## orthorhombic tridymite (SiO₂) in C222₁
GLLB-SC results
remark: doubtful
hole conductivity effective mass (directional harmonic mean): 2.630 m_e

## BiSb₃Zr₄O₁₄ in R-3m
MACE-MPA-0+D3(BJ) (machine-learned potential) results
remark: without LO-TO splitting
highest optical phonon frequency at Γ: 741 cm⁻¹